We ran HSE06, on the structure from r2SCAN+U, of the electrons alone, at long wavelengths on MgNiO2 (space group R-3m, No. 166) and found that its birefringence is 0.029 and its refractive index is 1.943. When RbInS2 (space group C2/c, No. 15) is calculated with r2SCAN, of the electrons alone, at long wavelengths, the birefringence is 0.079 and the refractive index is 2.007. We ran r2SCAN, of the electrons alone, at long wavelengths on TmY7Ac8O24 (space group P1, No. 1) and found that its birefringence is 0.035 and its refractive index is 2.027. When Na3AgAu2Se3 (space group P21/m) is calculated with r2SCANh, of the electrons alone, at long wavelengths, the birefringence is 0.711 and the refractive index is 2.077. We ran r2SCAN+U, of the electrons alone, at long wavelengths on V2W2O11 (space group C2/m, No. 12) and found that its birefringence is 0.456 and its refractive index is 2.319. We ran r2SCAN, of the electrons alone, at long wavelengths on ordered RbTa0.5Nb0.5O3 (space group I4mm, No. 107) and found that its birefringence is 0.225 and its refractive index is 2.184. When Sr2Eu(PO4)2 (space group R-3m, No. 166) is calculated with HSE06, on the structure from r2SCAN+rVV10, of the electrons alone, at long wavelengths, the birefringence is 0.002 and the refractive index is 1.740. When Hf2TiO6 (space group Pbcn, No. 60) is calculated with r2SCAN, of the electrons alone, at long wavelengths, the birefringence is 0.097 and the refractive index is 2.244. We ran r2SCAN, of the electrons alone, at long wavelengths on Bi4As4O11S (space group P1, No. 1) and found that its birefringence is 0.151 and its refractive index is 2.316. We ran r2SCANh, of the electrons alone, at long wavelengths on LiNb3O8 (space group P21/c) and found that its birefringence is 0.098 and its refractive index is 2.208. When As2Te2S (space group R-3m, No. 166) is calculated with HSE06+D3, of the electrons alone, at long wavelengths, the birefringence is 1.513 and the refractive index is 5.687. We ran r2SCAN, of the electrons alone, at long wavelengths on Pb3In2S6 (space group C2/m, No. 12) and found that its birefringence is 0.135 and its refractive index is 3.170. We ran r2SCAN0, of the electrons alone, at long wavelengths on caesium aluminate (space group Fd-3m, No. 227) and found that its birefringence is 0.000 and its refractive index is 1.709. When V3SbO10 (space group P4/n, No. 85) is calculated with r2SCAN, of the electrons alone, at long wavelengths, the birefringence is 0.273 and the refractive index is 2.513. We ran r2SCAN, of the electrons alone, at long wavelengths on calcium metatantalate (space group P-31m, No. 162) and found that its birefringence is 0.332 and its refractive index is 1.993. We ran r2SCAN, of the electrons alone, at long wavelengths on Na4Ca(CN2)3 (space group Im-3m, No. 229) and found that its birefringence is 0.000 and its refractive index is 1.738.